HSE06 + one-dimensional multiphonon theory predicts that Ti on La's site in hexagonal La2O3 in P-3m1 (net spin 1 μB at charge 0 and 0 μB at charge -1, in a metastable form at charge -1) (remark: a lower electronic state was found; from an extrapolated curve; such values missed their lab check badly, and real capture can be far faster) has a direct multiphonon capture cross-section at 300 K (electron capture at charge 0) of 6.3e-16 cm², a direct multiphonon capture cross-section at 150 K (electron capture at charge 0) of 7.5e-17 cm², a direct multiphonon capture cross-section at 450 K (electron capture at charge 0) of 1.6e-15 cm², a direct multiphonon capture coefficient at 300 K (electron capture at charge 0) of 7.2e-09 cm³/s and an activation energy of the capture cross-section near 300 K (electron capture at charge 0) of 0.07 eV.

r2SCAN + one-dimensional multiphonon theory with HSE06 coupling predicts that S on Si's site next to S on Si's site in diamond cubic Si in Fd-3m (net spin 1 μB at charge +1 and 0 μB at charge 0) (remark: depends on the cell's size; from an extrapolated curve; other routes probably dominate; such values missed their lab check badly, and real capture can be far faster) has a direct multiphonon capture cross-section at 300 K (electron capture at charge +1) of 5.5e-15 cm².

r2SCAN + one-dimensional multiphonon theory with HSE06 coupling gives Al-site As (As(Al)) in wurtzite aluminum nitride (net spin 1 μB at charge -1 and 0 μB at charge -2) (remark: one charge is never the lowest (negative U); such values missed their lab check badly, and real capture can be far faster) a direct multiphonon capture cross-section at 300 K (electron capture at charge -1) of 5.9e-18 cm².

r2SCAN + one-dimensional multiphonon theory with HSE06 coupling gives Ir on Si's site in zinc-blende SiGe in F-43m (an ordered alloy, net spin 1 μB at charge 0 and 0 μB at charge -1) (remark: the same atoms are lower as another defect; the spin is unsure; the carrier changes its orbital on the way; from an extrapolated curve; other routes probably dominate; such values missed their lab check badly, and real capture can be far faster) a direct multiphonon capture cross-section at 300 K (hole capture at charge -1) of 1.4e-21 cm².